Calculated properties

1. amorphous SiO2 with 4.1 OH per nm², reaction O-Si(SiCl3)Cl2* + H2O → O-Si(SiCl3)Cl(OH)* + HCl (co-reactant's ligand exchange; following O-H* + Si2Cl6 → O-Si(SiCl3)Cl2* + HCl; the grafted Si is bonded to one O of the surface; SiCl3 = trichlorosilyl), 1.45 nm² cell: r2SCAN+rVV10 (remark: one patch of a glass that a learned potential made) TS distance between the H and Cl atoms that become bonded 2.01 Å, TS distance between the Si and O atoms that become bonded 1.76 Å, R(O-H) in the transition-state geometry, bond broken 1.00 Å, R(Si-Cl) in the transition-state geometry, bond broken 2.60 Å, lower limit of the transition-state imaginary frequency 73 1/cm
2. H-terminated Si(100)-(2×1) with one H per dimer atom, reaction Si-H* + SiCl4 → Si-SiCl3* + HCl (ligand exchange on a hydrogen-ended surface), 1.18 nm² supercell: r2SCAN+rVV10 TS distance between the H and Cl atoms that become bonded 1.97 Å, transition-state interatomic distance of the Si–Si bond made in the reaction 2.77 Å, R(Si-H) in the transition-state geometry, bond broken 1.76 Å, R(Si-Cl) in the transition-state geometry, bond broken 3.04 Å, lower limit of the transition-state imaginary frequency 458 1/cm
3. amorphous Al₂O₃ with 7.2 OH per 100 Å² of surface, reaction O-H* + PCl3 → O-PCl2* + HCl, surface cell area 1.11 nm²: r2SCAN+rVV10 (remark: one patch of a glass that a learned potential made; other bonds change too; the slab has a lower form) H–Cl separation at the saddle point for the bond that forms 2.15 Å, P–O separation at the saddle point for the bond that forms 1.92 Å, O–H separation at the saddle point for the bond that breaks 0.97 Å, P–Cl separation at the saddle point for the bond that breaks 2.28 Å, TS imaginary frequency (lower bound) 79 1/cm